| Compound | Space group | Method | Mean linear thermal expansion at 300 K by PBEsol [10⁻⁶/K] | Mean linear thermal expansion from 300 to 1000 K by PBEsol [10⁻⁶/K] | Mean Grüneisen parameter at 300 K by PBEsol | Thermal pressure coefficient at 300 K by PBEsol [MPa/K] |
|---|---|---|---|---|---|---|
| monoclinic Ti$_6$O$_{11}$ | C2/m | PBEsol, quasi-harmonic to first order | 8.3 | 10.0 | 1.43 | 4.12 |
| monoclinic Co$_3$RuPd$_2$ | P2$_1$/m | PBEsol, quasi-harmonic to first order | 10.5 | 11.0 | 2.16 | 6.98 |